DFT results

WC run on Li2CdI4 in C2/m finished: computed band gap E_g = 2.11 eV
r2SCAN-L run on WMo₄ in P1̄, #2 finished: computed band gap E_g = 0.00 eV
N12-SX run on HfSnPt2Se8 in P2/m, -2.4% uniaxial strain along [100] finished: computed band gap E_g = 1.02 eV
r2SCAN+D3(BJ)-ATM run on PdLaGeP in P4/nmm, #129 finished: computed band gap E_g = 0.00 eV
r2SCAN+D3(BJ) run on AlGa₇S₈ in P3m1, #156, +1% uniaxial strain along [11-20], other dimensions held finished: computed band gap E_g = 1.65 eV
DFT-HSE06 run on Al₂InScN₄ in P2/m, #10, at 4 GPa finished: computed band gap E_g = 3.07 eV
HSE06+D3(BJ) run on In3GaSe4 in R3m, -1.6% uniaxial strain along [11-20] finished: computed band gap E_g = 1.23 eV
r2SCAN+D3(BJ)-ATM run on MgSiO3 in R32 finished: computed band gap E_g = 6.19 eV; vs experiment: MgSiO3 (enstatite, Pbca): band gap 8.8 eV (300 K, normal-incidence specular reflectance)
DFT-HSE06 run on CaZrO3 in R-3c finished: computed band gap E_g = 5.53 eV
DFT-HSE06 run on GaIrMg in I4mm, #107 finished: computed band gap E_g = 0.00 eV
DFT-HSE06 run on AlCu₅Ag₂ in I4/mmm, #139 finished: computed band gap E_g = 0.00 eV
GW (G0W0@HSE06) run on NaCl-type cadmium(II) sulfide, +2% biaxial strain in the (001) plane finished: computed band gap E_g = 1.19 eV; vs experiment: unstrained CdS (phase not stated): band gap 2.4 eV (bulk crystal)
HISS+SOC run on Lu4S4TeSe in C2/m, on the lattice of Y4S4TeSe finished: computed band gap E_g = 3.00 eV
BLYP run on Au₂HfSc₂ in P3̄m1, #164 finished: computed band gap E_g = 0.00 eV
MN12-SX run on Mg₂SSe in P4̄m2, #115 finished: computed band gap E_g = 1.52 eV
DFT-r2SCAN run on GaAl₃Fe₂ in C2, #5, +1% biaxial strain in the (001) plane, other dimensions held finished: computed band gap E_g = 0.37 eV